DFT results

DFT-PBEsol predicts that perovskite CaTiO3 with 2 Nb substituting for Ti and 1 Ca vacancy per 8 formula units (zero-stress geometry in P1, lowest-energy atomic arrangement found, axes chosen so that a_pc ≤ b_pc ≤ c_pc) (remark: not checked against measurements; the cell is polar, so this may be a frozen ferroelectric's response; includes local shifts around the defects) has an ionic polarization from formal charges of 15.3 μC/cm².